Simulation summary

crystal	space group	system	method	work function φ [eV]	experiment
(20-21)-oriented Mn3Co3Ge2As surface	P-62m	-	DFT-r2SCAN	4.36	-
HfZrAl5Si	Pmma	(001) surface	DFT-r2SCAN	4.22	-
(102)-oriented RhSn surface	Pnma	-	DFT-r2SCAN	4.44	-
(10-1)-oriented Pt6Si5 surface	P21/m	-	DFT-r2SCAN	4.84	-
(113)-oriented YZrPd6 surface	P4/mmm	-	DFT-r2SCAN	4.15	-
(301)-oriented Hf2Ni surface	I4/mcm	spin-restricted	DFT-r2SCAN	3.76	-
(105)-oriented HoRhGe2 surface	Immm	-	DFT-r2SCAN	4.19	-
(20-21)-oriented AcIn3 surface	P63/mmc	-	r2SCAN+rVV10	3.75	-
(11-24)-oriented HfBeGe surface	P63/mmc	-	DFT-r2SCAN	4.29	-
(311)-oriented HfPtZn2 surface	Fm-3m	-	DFT-r2SCAN	4.27	-
(110)-oriented CoZn surface	C2221	-	DFT-r2SCAN	4.28	-
(212)-oriented LiInSn2 surface	P4/mmm	-	DFT-r2SCAN	4.00	-
moly disilicide (MoSi2)	Fddd	(311) slab	DFT-r2SCAN	4.52	MoSi2 (I4/mmm): work function 4.73 eV
TaW6	R-3m	(10-17) surface	r2SCAN+D4	4.81	-
(201)-oriented L10 NiPt surface	-	-	DFT-r2SCAN	4.76	-
(11-20)-oriented YbCu2Al surface	P63/mmc	-	DFT-r2SCAN	4.02	-
(203)-oriented Zr6Ti2Re surface	C2/m	-	DFT-r2SCAN	3.45	-
(100)-oriented Pt2Ga surface	Fm-3m	-	DFT-r2SCAN	4.95	-
(111)-oriented Lu5CN4 surface	P4/nmm	-	DFT-r2SCAN	3.40	-
(001)-oriented TaNiB2 surface	Pnma	spin-restricted	DFT-r2SCAN	4.86	-
TiWRe2	Fm-3m	(221) surface	DFT-r2SCAN	4.28	-
RuPdAl2	P4/mmm	(101) surface	DFT-r2SCAN	4.56	-
(01-11)-oriented AuBi2 surface	P-3m1	-	r2SCAN+rVV10	4.23	-
(103)-oriented Na2ZnSn4Ge surface	I-42d	-	DFT-r2SCAN	3.84	-
(010)-oriented Hf3CoIr2Bi3 surface	Imm2	spin-restricted	DFT-r2SCAN	4.01	-
(0001)-oriented Zr2CH2 surface	P-3m1	-	DFT-r2SCAN	3.63	-
Cs2K3O	Immm	(107) surface	DFT-PBEsol	2.02	-
Ni3Sn	P63/mmc	(11-20) surface, no spin	DFT-r2SCAN	4.27	-
(11-22)-oriented Hf5Si3B surface	P63/mcm	-	DFT-r2SCAN	3.80	-
Sc4SiB4S	P-6m2	(11-28) surface	DFT-r2SCAN	3.20	-
Li2Ga	Cmcm	(311) surface	DFT-r2SCAN	3.48	-
LaCu2Ga8	I4/mmm	(100) surface	DFT-r2SCAN	4.19	-